* TiNi$_6$Zn (space group P4/mmm, no. 123), neutral Zn monovacancy (V$_\text{Zn}$), 32-atom supercell: r²SCAN+rVV10 density of states within about 0.4 eV of the Fermi level 0.656 states/eV per atom, spin polarisation near the Fermi level -57.19 %, net spin moment of the cell 7.048 μB, largest spin moment on one atom 0.443 μB
* Sc$_4$PAsBi$_2$ (space group P2/m, no. 10), neutral Bi antisite on the As site (Bi$_\text{As}$), 32-atom supercell: DFT-r2SCAN density of states within about 0.4 eV of the Fermi level 0.264 states/eV per atom
* Sc$_3$TiN$_4$ (space group Cmmm, no. 65): AM05 density of states within about 0.4 eV of the Fermi level 0.191 states/eV per atom
* MgLa$_5$Sc$_2$ (space group I4mm, no. 107): SCAN+rVV10 density of states within about 0.4 eV of the Fermi level 1.180 states/eV per atom
* Sc5Ga2Sn (space group Fmmm), Pb substituting for Sn, 1 in 4: DFT-r2SCAN density of states within about 0.4 eV of the Fermi level 0.932 states/eV per atom
* HfWSi (space group Pnma, no. 62), Al-on-W substitution (Al$_\text{W}$), 1 in every 8 substituted: r²SCAN+SOC density of states within about 0.4 eV of the Fermi level 0.350 states/eV per atom
* TaNbW14 (space group Cmmm), neutral Ta-on-W antisite (site 4 of 6), 32-atom cell: DFT-PBEsol density of states within about 0.4 eV of the Fermi level 0.409 states/eV per atom
* SrPb$_2$SnO (space group P4/mmm, no. 123): DFT-PBEsol density of states within about 0.4 eV of the Fermi level 0.256 states/eV per atom, shear modulus (Hill average) 31.11 GPa, Young's modulus (Hill average) 79.07 GPa, highest zone-centre vibration of the computed cell 338.0 cm⁻¹, Poisson's ratio (Hill average) 0.271, longitudinal speed of sound in a polycrystal 3.419 km/s
* Sc3AlO (space group Pm-3m), neutral B interstitial, 40-atom cell: DFT-HSE06 density of states within about 0.4 eV of the Fermi level 0.506 states/eV per atom
* Sn$_6$InGe$_{23}$C$_6$ (space group Cm, no. 8): OFR2 density of states within about 0.4 eV of the Fermi level 0.130 states/eV per atom
* Mo$_2$IrRh$_5$ (space group Amm2, no. 38): HISS density of states within about 0.4 eV of the Fermi level 0.578 states/eV per atom
* La$_2$Ni$_3$Ga$_2$ (space group P2$_1$/m, no. 11): DFT-PBEsol density of states within about 0.4 eV of the Fermi level 0.673 states/eV per atom